We ran GGA-PBEsol on KYCuO3 (space group Imm2, #44) and found that its lattice constant a is 3.371 Å, its lattice constant b is 3.903 Å, its lattice constant c is 11.97 Å, its density is 5.052 g/cm³ and its mean distance to the nearest neighbour is 2.048 Å.

When TiNbVN3 (space group P3m1, #156) is calculated with GGA-PBE, the density of states within about 0.4 eV of the Fermi level is 0.462 states/eV per atom.

When GaAlN2 (space group P3m1, #156) (ε_[1-100] = +1.5%, uniaxial) is calculated with GGA-PBEsol, the lowest optical phonon at the zone centre (negative if imaginary) is 180.8 cm⁻¹.

When half-Heusler NbFeBi (space group F-43m) is calculated with BLYP, the calculated smallest direct gap is 1.113 eV.

When SnSiO4 (space group P2, #3) (fixed TiSiO4 cell) is calculated with AM05, the mean electron effective mass is 0.51 m_e.

We ran WC on rock-salt InN (space group Fm-3m) (remark: doubtful) and found that its density of states within about 0.2 eV of the Fermi level is 0.022 states/eV per atom.

We ran GGA-PBE on Al8P7As (space group Pmm2, #25) (ε_[010] = -1%, uniaxial) and found that its volume is 21 Å³/atom.

When TaW2Mo2 (space group C2/m, #12) is calculated with EAM (force field), the volume is 16 Å³/atom.

We ran r²SCAN on TiVGa5 (space group Pmc21) and found that its density of states within about 0.4 eV of the Fermi level is 0.436 states/eV per atom.

We ran SevenNet-l3i5 (machine-learned potential) on TaWAl10 (space group P312, #149) (ε_[11-20] = +1.2%, uniaxial) and found that its volume is 16 Å³/atom.

When LuTaO4 (space group P-4m2) is calculated with GGA-PBE, the formation energy is -3.0 eV/atom.

We ran mBJ on grattarolaite (Fe3PO7) (+2.4% equibiaxial strain in (0001), other strain components zero) (remark: not the ground state) and found that its calculated band gap is 2.2 eV.

We ran LDA on cobalt mononitride (space group F-43m, #216) (ε_[111] = -2.4%, uniaxial) and found that its calculated band gap is 0.0 eV.

When BiScO3 (space group R3c) is calculated with LDA, the formation energy is -2.6 eV/atom.

When Li3La (space group Pm-3m, #221) is calculated with GGA-PBE (remark: without LO-TO splitting), the highest zone-center phonon frequency is 266 cm-1.

We ran GGA-PBEsol on an isolated sheet of VPtSe4 (fixed ZrPtSe4 cell) and found that its work function is 5.4 eV.